DFT results

When Hf3ZnN [Cmcm, no. 63] is calculated with Eliashberg theory (on r2SCAN's linear response, with PBEsol's spin-orbit correction), the clean-limit coherence length is 365 nm, the λep⟨(ħω)²⟩ in r²SCAN, including any correction for spin–orbit coupling is 240 meV² and the logarithmic moment ω_log of the Eliashberg spectral function at the r2SCAN level, after any spin-orbit correction is 15.1 meV.